First-principles data

Os₃Ag₃K₃I₂Cl₁₆ (space group P1, #1), intermediate defect pair; HSEsol (remark: doubtful: it includes the strain energy of another functional's geometry); pair interaction energy E_int (negative values indicate attraction): -0.088 eV
Pd₃V₂S₈ (palladium vanadium sulfide), 2D sheet; HISS; E_vac − E_VBM: 8.0 eV
Pb7S3Se3Te (space group Cm); HSE06; calculated largest energy gap near the Fermi level: 0.806 eV; calculated E_gap (HOMO-LUMO): 0.806 eV
HfFe₄Pt intermetallic (space group F4̄3m, #216), neutral vacant hafnium site, 24-atom host supercell; HSE12s; density of states within about 0.4 eV of the Fermi energy: 0.481 states/eV per atom; spin polarisation near the Fermi level: -25.11 %; maximum local spin moment: 3.285 μB
Ni6SnGeSe8 (space group Imm2); LDA; density of states within about 0.4 eV of the Fermi energy: 0.837 states/eV per atom
CuHg₂AlSe₄ (copper mercury aluminum selenide) (space group Pmn2₁, #31); r2SCAN; average volume per atom: 25 Å³/atom
TiCu₃S₄ (titanium copper sulfide) (space group P4̄3m, #215), neutral interstitial hydrogen, vs. pure elements, 32 atoms/cell; PBEsol; defect formation energy: -0.1 eV
BaNiGa2 (space group R-3m), (11-20) surface, 10.4 Å film; PBEsol; electron work function: 3.2 eV
Al₆C₃N₂ (space group R3̄m, #166), cadmium dopant on an aluminum site (next to 1 C and 3 N), 1-in-18 replacement; rMS-RPBEl (remark: doubtful: it includes the strain energy of another functional's geometry); substitutional energy: 3.1 eV
Zn2Al3 (space group P-3m1), neutral Zn-on-Al antisite (next to 6 Al and 6 Zn), 35-atom cell; r2SCAN; density of states within about 0.4 eV of the Fermi energy: 0.347 states/eV per atom
Ta₃W₄Mo intermetallic (space group P4/mmm, #123), (110) surface plane, 9.0 Å thick layer; PBEsol; electron work function: 4.8 eV
Ba2Au5Ga (space group I4mm), (100) surface, 13.0 Å film; PBEsol (remark: doubtful: the cells may differ in a second way, such as a distortion that only some of them made, so their differences needn't come from the stated change); electron work function: 3.9 eV
Ga₃InPAs₃ (space group P3m1, #156), sulfur dopant on a phosphorus site, 1-in-4 replacement; GAM; substitutional energy: 0.0 eV
Co₄Ir₄ZrHf₃Sc₄ (space group P4̄3m, #215); r2SCAN (remark: doubtful: it includes the strain energy of another functional's geometry); formation energy from the elements: -0.7 eV per atom
CdZn6Se7 (space group R3m); LDA; calculated largest energy gap near the Fermi level: 0.636 eV; calculated E_gap (HOMO-LUMO): 0.636 eV
MgNi₆As₄ (magnesium nickel arsenide) (space group P6̄m2, #187); HSE06; density of states within about 0.4 eV of the Fermi energy: 0.353 states/eV per atom